Computed values

formula	symmetry	functional	volume [Å³/atom]
chalcopyrite MgSnSb₂	-	HSE06	34.6
BiScTe₃	R3m	r2SCAN+rVV10	32.4